First-principles data

With DFT-PBEsol, we obtain for ordered Sn0.8Ge0.2Te (I4) (remark: without LO-TO splitting) a highest optical phonon frequency at Γ of 116 1/cm. Calculations on AuAlF6 (R-3) (fixed CuAlF6 cell) with DFT-PBEsol (remark: doubtful: the cells may be in different spin or electronic states, so their differences needn't come from the stated change; without LO-TO splitting) yield a highest optical phonon frequency at Γ of 599 1/cm. Calculations on Li3MoSe3F3 (R3) with DFT-r2SCAN yield a cell volume per atom of 16.8 Å^3/atom. Calculations on Br2ICl (C2/m) with rVV10 yield a CBM effective mass of 1.72 m0. Calculations on ordered ZrAs0.5P0.5 (R3m) with HSE12s yield an average DOS within approximately ±0.2 eV of the Fermi level of 0.130 states/eV per atom. With DFT-HSE06, we obtain for BeOsSn (I4mm) a calculated band gap Eg of 0.50 eV. Calculations on MgHg2Se2Te (Imm2) with DFT-PBEsol yield a formation energy from the elements of -0.45 eV/atom. Calculations on Ta2TiIr (Fm-3m) with r²SCAN+SOC yield an average DOS within approximately ±0.2 eV of the Fermi level of 0.668 states/eV per atom and a Fermi-surface average of vF of 3.873 10⁵ m/s. Calculations on ordered In0.8Ga0.2Sb (Imm2) (-1.2% (001) biaxial strain) with DFT-HSE06 yield a calculated min. direct gap of 0.315 eV. Experimentally, unstrained In0.8Ga0.2Sb (alloy, F-43m) has a band gap of 0.23 eV (polycrystal, 300 K, electrical and optical). With evGW@r²SCAN, we obtain for VInF3 (Pm-3m) (-3% (111) biaxial strain) a calculated band gap Eg of 3.24 eV. With DFT (LDA), we obtain for V4GaGe (P4/mmm) a formation energy from the elements of -0.29 eV/atom. With DFT (LDA), we obtain for PbBr3 (C2/m) (+3.38% shear strain between [100] and [010]) a calculated band gap Eg of 1.76 eV. Calculations on NaLi3Be2S4 (Cm) (at 8 GPa) with DFT-HSE06 yield a cell volume per atom of 13.7 Å^3/atom. With HSE03, we obtain for YPd (Cmcm) (-2.4% [010] uniaxial strain) a calculated band gap Eg of 0.00 eV. With DFT-r2SCAN, we obtain for In2Al2N3P (P3m1) a formation energy from the elements of -0.54 eV/atom. With LAK, we obtain for MnSe2 (P-3m1) (fixed MnS2 cell) an average DOS within approximately ±0.2 eV of the Fermi level of 0.310 states/eV per atom, a Fermi-surface average of vF of 4.944 10⁵ m/s, a DOS spin polarization near EF of 76.21 % and a largest atomic spin magnetic moment of 3.300 μ_B. In the lab, unstrained MnSe2 (cubic, Pa-3) shows an ordered moment of 5 μB (for Mn, 4.2 K).